{"formula": "Zn4AuPd3", "sg": "P4/mmm, tetragonal", "case": "(110) surface, 10.2 Å film", "xc": "vdW-DF2", "remark": "doubtful: it includes the strain energy of another functional's geometry", "surface energy [J m⁻²]": 0.8}
{"formula": "In4PAs2Sb", "sg": "I-42m, tetragonal", "case": "(100) surface, 15.4 Å film", "xc": "DFT (PBEsol)", "surface energy [J m⁻²]": 0.8}
{"formula": "Pd2GeSi", "sg": "P4mm", "case": "(110) surface, 9.6 Å film", "xc": "DFT (PBEsol)", "surface energy [J m⁻²]": 0.9}
{"formula": "Sn2AuNi", "sg": "Pmmn, orthorhombic", "case": "(001) surface, 9.0 Å film", "xc": "HSE03", "remark": "doubtful: it includes the strain energy of another functional's geometry", "surface energy [J m⁻²]": 0.8}
{"formula": "ZrPdNiSn", "sg": "F-43m", "case": "(110) surface, 6.8 Å film", "xc": "DFT (r2SCAN)", "surface energy [J m⁻²]": 1.4}
{"formula": "CoRuSc2", "sg": "P4/mmm, tetragonal", "case": "(110) surface, 4.4 Å film", "xc": "PET-OMat-S (machine-learned potential)", "surface energy [J m⁻²]": 1.6}
{"formula": "AlCo6Fe5", "sg": "Immm, orthorhombic", "case": "(001) surface, 11.9 Å film", "xc": "PET-OMat-S (machine-learned potential)", "surface energy [J m⁻²]": 2.4}
{"formula": "Au4Pt5", "sg": "I4/mmm, tetragonal", "case": "(110) surface, 12.0 Å film", "xc": "r2SCAN+SOC", "surface energy [J m⁻²]": 1.5}
{"formula": "MoTi3C3N", "sg": "R3m, rhombohedral", "case": "(11-20) surface, 4.5 Å film", "xc": "DFT (PBEsol)", "surface energy [J m⁻²]": 3.5}
{"formula": "PtCuAl", "sg": "F-43m", "case": "(110) surface, 6.1 Å film", "xc": "vdW-DF-cx", "remark": "doubtful: it includes the strain energy of another functional's geometry", "surface energy [J m⁻²]": 1.5}
{"formula": "Cr2TeO6", "sg": "P42/mnm", "case": "(001) surface, 9.1 Å film", "xc": "r2SCAN+rVV10", "remark": "doubtful: it includes the strain energy of another functional's geometry", "surface energy [J m⁻²]": 1.9}
{"formula": "Al4Ru5Nb", "sg": "P4/mmm, tetragonal", "case": "(110) surface, 8.6 Å film", "xc": "DFT (r2SCAN)", "surface energy [J m⁻²]": 2.4}
{"formula": "Hf3RhCu2", "sg": "P4/mmm", "case": "(110) surface, 9.2 Å film", "xc": "HSE12", "remark": "doubtful: it includes the strain energy of another functional's geometry", "surface energy [J m⁻²]": 1.7}
{"formula": "Al2Ga2Co3", "sg": "R-3m, rhombohedral", "case": "(0001) surface, 19.2 Å film", "xc": "HISS", "remark": "doubtful: it includes the strain energy of another functional's geometry", "surface energy [J m⁻²]": 1.7}
{"formula": "WNiAl", "sg": "Cmmm", "case": "(100) surface, 8.1 Å film", "xc": "HISS+SOC", "remark": "doubtful: it includes the strain energy of another functional's geometry", "surface energy [J m⁻²]": 2.6}
{"formula": "Ni4Ti", "sg": "I4/m, tetragonal", "case": "(110) surface, 15.9 Å film", "xc": "DFT (r2SCAN)", "surface energy [J m⁻²]": 2.7}
{"formula": "InGaAl3Sb5", "sg": "R3m", "case": "(11-20) surface, 4.4 Å film", "xc": "MACE-MPA-0 (machine-learned potential)", "surface energy [J m⁻²]": 0.4}
{"formula": "CsIBr2", "sg": "R-3m, rhombohedral", "case": "(10-10) surface, 14.8 Å film", "xc": "DFT (PBEsol)", "surface energy [J m⁻²]": 0.1}
{"formula": "AuLiS2", "sg": "C2/m, monoclinic", "case": "(110) surface, 12.6 Å film", "xc": "DFT (r2SCAN)", "surface energy [J m⁻²]": 0.9}
{"formula": "FeB4", "sg": "Pnnm", "case": "(001) surface, 4.5 Å film", "xc": "PET-OMat-S (machine-learned potential)", "surface energy [J m⁻²]": 2.5}
{"formula": "HCoO2", "sg": "R-3m, rhombohedral", "case": "(10-10) surface, 4.1 Å film", "xc": "DFT (r2SCAN)", "surface energy [J m⁻²]": 2.4}
{"formula": "Ru2CeP2", "sg": "I4/mmm, tetragonal", "case": "(100) surface, 4.0 Å film", "xc": "r2SCAN+SOC", "remark": "doubtful: it includes the strain energy of another functional's geometry", "surface energy [J m⁻²]": 1.5}
{"formula": "zircon-type CrPrO4", "case": "(100) surface, 7.2 Å film", "xc": "PET-OMat-S (machine-learned potential)", "surface energy [J m⁻²]": 0.4}
{"formula": "orthorhombic KCNS", "case": "(010) surface, 13.1 Å film", "xc": "PET-OMat-S (machine-learned potential)", "surface energy [J m⁻²]": 0.1}
{"formula": "Pd6Pt2Nb", "sg": "C2/m, monoclinic", "case": "(001) surface, 5.9 Å film", "xc": "SCAN+rVV10", "remark": "doubtful: it includes the strain energy of another functional's geometry", "surface energy [J m⁻²]": 1.9}
{"formula": "Eu2PBr", "sg": "R-3m, rhombohedral", "case": "(10-10) surface, 3.6 Å film", "xc": "DFT (PBEsol)", "surface energy [J m⁻²]": 0.9}
{"formula": "VW2GeSi5", "sg": "I4mm", "case": "(110) surface, 9.0 Å film", "xc": "DFT-LDA", "remark": "doubtful: it includes the strain energy of another functional's geometry", "surface energy [J m⁻²]": 2.6}
{"formula": "CrTl2NaCl6", "sg": "P-3m1, trigonal", "case": "(10-10) surface, 17.9 Å film", "xc": "hybrid DFT (HSE06)", "surface energy [J m⁻²]": 0.1}
{"formula": "IrGe4", "sg": "Ccce, orthorhombic", "case": "(001) surface, 11.4 Å film", "xc": "HSEsol", "remark": "doubtful: it includes the strain energy of another functional's geometry", "surface energy [J m⁻²]": 1.4}
{"formula": "Ag7Pd5", "sg": "C2/m, monoclinic", "case": "(100) surface, 19.3 Å film", "xc": "DFT (r2SCAN)", "surface energy [J m⁻²]": 1.3}
{"formula": "Al2VTi", "sg": "P4/mmm, tetragonal", "case": "(110) surface, 5.8 Å film", "xc": "SevenNet-l3i5 (machine-learned potential)", "surface energy [J m⁻²]": 1.8}
{"formula": "SrMnSb2", "sg": "P4/nmm", "case": "(101) surface, 8.1 Å film", "xc": "DFT (PBEsol)", "remark": "not the ground state", "surface energy [J m⁻²]": 0.5}